We ran RPBE ΔSCF on r2SCAN+rVV10 geometries on a surface Ti atom (bonded to 8 Si, and to Cl of the adsorbate; 0.1 Å above the adsorbate-free surface's top heavy atom) beside intact adsorbed HfCl4 on bare (001) surface of C54-TiSi<sub>2</sub> (adsorbed at an areal density of 0.64/nm²) (remark: its lab check passed, but had no case like this; the thin slab distorts; the surface is metastable, as it has a lower form; partly dissociated, with a bond stretched by over 18%; its calibration, in a metal, may not carry over) and found that its Ti 2p3/2 XPS peak position on a Fermi-referenced binding-energy scale calibrated with one measured line is 454.09 eV.

When a surface Ti atom (bonded to 5 N, and to C of the adsorbate; level with the adsorbate-free surface's top heavy atom) beside intact adsorbed 1,3-dimethylimidazol-2-ylidene on bare TiN(100) (coverage 0.86 per nm²) is calculated with r2SCAN ΔSCF on r2SCAN+rVV10 geometries (remark: its lab check passed, but had no case like this; its calibration, in a metal, may not carry over; the hole is probably overscreened in this small cell), the Ti 2p3/2 XPS peak position on a Fermi-referenced binding-energy scale calibrated with one measured line is 454.90 eV.

We ran PBEsol ΔSCF on r2SCAN geometries on a Ti atom (bonded to 5 N at 2.07 to 2.16 Å and 1 O at 2.11 Å; in the electrode's outer plane) in a stack of amorphous HfO<sub>2</sub> sandwiched between TiN(001) electrodes (remark: atoms' shifts narrowly missed their lab check; one small model of the interface; the stack has a lower, rebuilt form) and found that its Fermi-level-referenced Ti 2p3/2 binding energy (calibrated with one measured line) is 455.87 eV, its Ti 2p binding energy shift relative to the average peak position in the electrode interior is 0.26 eV, its initial-state Ti 2p binding-energy shift with respect to the average line position in the electrode interior is 0.32 eV and its Ti 2p ΔBE (screening contribution, vs. electrode-interior average) is -0.06 eV.